First-principles data

PBEsol predicts that Sr2FeAgO6 (No. 148) has a computed band gap of 0.00 eV.

HSE06 gives Ca4ZnHg3As4 (P1) an energy of formation of -0.79 eV per atom.